Formula  Symmetry  Case  Method  Remark  Magnetic moment [μB/atom]
MoMnSe4  C2/m  on the lattice of CrMnSe4  SOGGA  -  0.47
Pd2Co5  Immm, orthorhombic  ferromagnetic (110) planes stacked antiferromagnetically  GAM  -  0.00
Mg3Ir4Fe  P4/mmm, tetragonal  -  r2SCAN+SOC  -  0.47
PtAlMn2  P4/mmm, tetragonal  -  r²SCAN  not the ground state  1.84